Computed values

## amorphous ternary oxide containing indium and zinc in a mole ratio of 1 to 3, metal with the most spin at an O vacancy holding two H (charge +1; with a neutral H atom or a hole on O)
LAK on r2SCAN geometries results
remark: a learned potential made the glass; the isotropic part lacks core polarization; such forms are almost never the stable ones; some sites aren't minima in HSE06; some sites ionize in HSE06
isotropic ⁶⁷Zn hyperfine coupling (mean over 4 sites where that is Zn): -30.0 MHz
isotropic ⁶⁷Zn hyperfine coupling (lowest of 4 sites where that is Zn): -58.0 MHz
isotropic ⁶⁷Zn hyperfine coupling (highest of 4 sites where that is Zn): -5.0 MHz
scatter (1σ) of the isotropic ⁶⁷Zn hyperfine coupling (over 4 sites where that is Zn): 29 MHz

## heavily Sn-doped In2O3 (Ia-3) with 3.12% substitution on the In sublattice (9.5×10²⁰ cm⁻³), periodic array of neutral dopants, site beside 6 O, at the undoped r2SCAN lattice, site symmetry -3, no spin-orbit coupling
TASK on r2SCAN geometries results
remark: not checked against measurements; another form is close in energy, and other methods may prefer it
Fermi level relative to the conduction band minimum in the rigid-band model of the undoped host with the same number of electrons: 1.110 eV
DOS at the Fermi level in the rigid-band approximation (undoped host, same electron density): 1.6e+21 per eV per cm³

## hydroxyl-covered monoclinic HfO2(001) with a bridging OH density of 7.6 × 10¹⁴ cm⁻², C atom (in C8H25HfN4; bonded to 3 H and N; C-N 1.47 Å; one of 2 alike) of reacted Hf(NMe2)4 (turned into C8H25HfN4 (with H from the slab, on Hf and O)), coverage 0.95 per nm²
PBEsol ΔSCF on r2SCAN+rVV10 geometries results
remark: not checked against measurements; other products may be lower
ΔEB(C 1s) vs. C bonded to 3 H and 1 N in Hf(NMe2)4(g): -1.03 eV

## wurtzite AlN (space group P63mc), C on N's site, charge 0, spin 1/2, about Cs symmetry, nucleus: Al with 3 N at 1.87 to 1.92 Å and 1 C at 1.95 Å, 1.95 Å from the atom with the most spin, mean of 2 alike
PBEsol on HSE06 geometries results
e²qQ/h of ²⁷Al: 4.36 MHz
site spin magnetisation (Voronoi-cell integration): 0.020 electrons